Calculated properties

r²SCANh gives Zn₂In₄Se₅S₃ (Pm) a calculated band gap of 0.9 eV. r²SCAN+rVV10 predicts that CoPt₂Ni (I4/mmm) has a calculated band gap of 0.0 eV. optPBE-vdW predicts that LaRhSn3 (I4mm) has a calculated band gap of 0.0 eV. PBEsol+DMFT predicts that Ti₄SiCN (Cmc2₁) has a calculated band gap of 0.0 eV. DFT-PBEsol gives a (001) surface slab of ScNbGe (~7 Å thick, indexed on the ordered crystal's axes, outermost Sc replaced by As) a calculated band gap of 0.0 eV. DFT-HSE06 gives a (110)-oriented surface of Ti₂NbZn₃ (P4/mmm) (6.0 Å slab) a calculated band gap of 0.0 eV. DFT (LDA) predicts that LaPtGe3 (Fmm2) has a calculated band gap of 0.0 eV. sX-LDA gives a (100) film of SrS3 (about 13 Å thick, with O for the outermost S) (remark: doubtful: the cells may differ in a second way, such as a distortion that only some of them made, so their differences needn't come from the stated change) a calculated band gap of 2.4 eV. sX-LDA predicts that the (010) surface of HPbOI (Pnma) (8.3 Å film) has a calculated band gap of 3.4 eV. DFT-HSE06 gives the (110) surface of CaLaIrCu (Amm2) (8.6 Å film) a calculated band gap of 0.0 eV. DFT-PBEsol predicts that a (010)-oriented surface of PtSeTe (C2/m) (4.0 Å slab) has a calculated band gap of 0.0 eV. DFT (LDA) predicts that a (001)-oriented surface of Tl₂ZnF₄ (I4/mmm) (13.8 Å slab) has a calculated band gap of 3.5 eV.